Computed values

compound  case  functional  remark  result
low-density a-InGaZnO4 (ρ = 4.75 g/cm³)  Ga atom (bonded to 4 O; 3.51 Å from the defect) at interstitial H (charge -1; as H on metal; nearest metals Zn at 1.7 Å, In at 2.1 Å, Zn at 2.9 Å, In at 2.9 Å and Ga at 3.3 Å)  r2SCAN  such values missed their lab check; a learned potential made the glass; usually not the lowest form at this charge  ⁷¹Ga quadrupolar coupling constant C_Q 18.4 MHz; quadrupole asymmetry parameter η 0.54
In-Ga-Zn oxide (amorphous, 2:2:1 metal atomic ratio)  Ga atom (bonded to 5 O at 1.86 to 2.13 Å) (the lower in coupling of 2 such), defect-free, quenched sample 5  r2SCAN  such values missed their lab check; a learned potential made the glass  ⁷¹Ga quadrupolar coupling constant C_Q -10.4 MHz; quadrupole asymmetry parameter η 0.15
amorphous Ga2O3  Ga atom (bonded to 4 O at 1.81 to 1.89 Å), defect-free, quenched sample 1  LAK on r2SCAN geometries  such values missed their lab check; a learned potential made the glass  ⁷¹Ga quadrupolar coupling constant C_Q 19.3 MHz
amorphous Ga-Zn oxide (Ga:Zn = 1:2)  Ga atom (with a share of the trapped electrons; neighbours O at 1.92, 1.92 and 1.97 Å; nearest metal Zn at 2.57 Å; 1.65 Å from the defect) at an O vacancy (charge 0; the missing O was bonded to 1 Ga and 3 Zn; nearest metals Zn at 1.5 Å, Ga at 1.7 Å, Zn at 2.0 Å, Zn at 3.1 Å and Zn at 3.2 Å)  HSE06 on r2SCAN geometries  such values missed their lab check; a learned potential made the glass  ⁷¹Ga quadrupolar coupling constant C_Q -23.6 MHz; quadrupole asymmetry parameter η 0.25
amorphous In-Ga oxide (In:Ga = 1:5)  Ga atom (bonded to 4 O; 3.66 Å from the defect) at an O vacancy holding one H (charge +1; as H on metal; the missing O was bonded to 3 Ga; nearest metals Ga at 1.8 Å, Ga at 2.2 Å, Ga at 2.3 Å, Ga at 2.8 Å and Ga at 3.4 Å)  LAK on r2SCAN geometries  such values missed their lab check; a learned potential made the glass  ⁷¹Ga quadrupolar coupling constant C_Q -14.6 MHz
amorphous In-Ga-Zn oxide (In:Ga:Zn = 2:3:1)  Ga atom (bonded to 4 O; 3.31 Å from the defect) at interstitial H (charge -1; as H on metal; nearest metals Ga at 1.6 Å, In at 2.2 Å, Ga at 3.0 Å, Zn at 3.0 Å and Ga at 3.3 Å)  LAK on r2SCAN geometries  such values missed their lab check; a learned potential made the glass; usually not the lowest form at this charge; includes a lasting rearrangement of the glass  ⁷¹Ga quadrupolar coupling constant C_Q 13.3 MHz
amorphous In-Ga-Zn oxide (In:Ga:Zn = 3:1:2)  Ga atom (bonded to 4 O at 1.82 to 1.88 Å) (the higher in coupling of 2 such), defect-free, quenched sample 2  HSE06 on r2SCAN geometries  such values missed their lab check; a learned potential made the glass  ⁷¹Ga quadrupolar coupling constant C_Q 13.4 MHz
In-Ga-Zn oxide (amorphous, 1:1:4 metal atomic ratio)  Ga atom (bonded to 4 O; 3.86 Å from the defect) at an O vacancy holding one H (charge -1; as H on metal; the missing O was bonded to 1 In and 3 Zn; nearest metals Zn at 1.6 Å, Zn at 1.8 Å, In at 2.0 Å, Zn at 2.1 Å and Zn at 3.5 Å)  LAK on r2SCAN geometries  such values missed their lab check; a learned potential made the glass; it may ionize in a larger cell; metals trap two of the electrons, and in HSE06 such forms are almost never as stable as charge +1  ⁷¹Ga quadrupolar coupling constant C_Q -15.4 MHz
In-Ga-Zn oxide (amorphous, 3:1:1 metal atomic ratio)  Ga atom (bonded to 4 O; 2.37 Å from the defect) at interstitial H (charge -1; as a hydroxyl; nearest metals Ga at 2.4 Å, Zn at 2.7 Å, Ga at 2.8 Å, Zn at 2.8 Å and Zn at 3.0 Å)  HSE06 on r2SCAN geometries  such values missed their lab check; a learned potential made the glass; it may ionize in a larger cell; metals trap two of the electrons, and in HSE06 such forms are almost never as stable as charge +1; includes a lasting rearrangement of the glass  ⁷¹Ga quadrupolar coupling constant C_Q 18.6 MHz
In-Ga-Zn oxide (amorphous, 1:3:2 metal atomic ratio)  Ga atom (bonded to 4 O; 3.32 Å from the defect) at interstitial H (charge -1; as a hydroxyl; nearest metals Ga at 2.3 Å, Zn at 2.6 Å, Ga at 2.7 Å, Zn at 2.9 Å and Zn at 3.3 Å)  HSE06 on r2SCAN geometries  such values missed their lab check; a learned potential made the glass; metals trap two of the electrons, and in HSE06 such forms are almost never as stable as charge +1  ⁷¹Ga quadrupolar coupling constant C_Q 12.3 MHz
amorphous In-Ga-O with In:Ga = 3:1  Ga atom (bonded to 4 O at 1.84 to 1.93 Å), defect-free, quenched sample 3  r2SCAN with semicore states  such values missed their lab check; a learned potential made the glass  ⁷¹Ga quadrupolar coupling constant C_Q -23.0 MHz
In-Ga-Zn oxide (amorphous, 1:2:1 metal atomic ratio)  Ga atom (bonded to 4 O; to 5 O without the defect; 2.31 Å from the defect) at an O vacancy holding one H (charge -1; as H on metal; the missing O was bonded to 3 Ga; nearest metals Ga at 1.4 Å, Zn at 2.0 Å, Ga at 2.3 Å, Zn at 3.0 Å and Ga at 3.2 Å)  HSE06 on r2SCAN geometries  such values missed their lab check; a learned potential made the glass; metals trap two of the electrons, and in HSE06 such forms are almost never as stable as charge +1  ⁷¹Ga quadrupolar coupling constant C_Q -28.9 MHz
amorphous Ga-Zn-O with Ga:Zn = 1:5  Ga atom (bonded to 4 O at 1.81 to 1.90 Å), defect-free, quenched sample 2  r2SCAN with semicore states  such values missed their lab check; a learned potential made the glass  ⁷¹Ga quadrupolar coupling constant C_Q -19.0 MHz
In-Ga-Zn oxide (amorphous, 1:4:1 metal atomic ratio)  Ga atom (neighbours O at 1.83, 1.86 and 1.92 Å; H at 1.55 Å; nearest metal Zn at 2.95 Å; 1.55 Å from the defect) at interstitial H (charge -1; as H on metal; nearest metals Ga at 1.6 Å, Ga at 2.9 Å, Ga at 3.1 Å, In at 3.2 Å and In at 3.2 Å)  r2SCAN  such values missed their lab check; a learned potential made the glass; usually not the lowest form at this charge; includes a lasting rearrangement of the glass  ⁷¹Ga quadrupolar coupling constant C_Q -22.5 MHz; quadrupole asymmetry parameter η 0.62
In-Ga-Zn oxide (amorphous, 4:2:3 metal atomic ratio)  Ga atom (with a share of the trapped electrons; neighbours O at 1.82, 1.84 and 1.90 Å; nearest metal In at 2.90 Å; 1.59 Å from the defect) at an O vacancy (charge 0; the missing O was bonded to 2 In and 1 Ga; nearest metals Ga at 1.6 Å, In at 1.8 Å, In at 1.9 Å, In at 3.1 Å and Ga at 3.3 Å)  LAK on r2SCAN geometries  such values missed their lab check; a learned potential made the glass  ⁷¹Ga quadrupolar coupling constant C_Q 14.3 MHz; quadrupole asymmetry parameter η 0.50
amorphous Ga-Zn oxide (Ga:Zn = 5:1)  Ga atom (bonded to 4 O; 3.86 Å from the defect) at an O vacancy holding one H (charge +1; as H on metal; the missing O was bonded to 3 Ga; nearest metals Ga at 1.8 Å, Ga at 2.0 Å, Ga at 2.0 Å, Zn at 3.2 Å and Ga at 3.4 Å)  HSE06 on r2SCAN geometries  such values missed their lab check; a learned potential made the glass; includes a lasting rearrangement of the glass  ⁷¹Ga quadrupolar coupling constant C_Q -13.4 MHz